With HSE06, we obtain for interstitial Na in rhombohedral Bi2Se3 in R-3m a nearest-neighbour Na–Se distance, charge state +1 of 2.85 Å.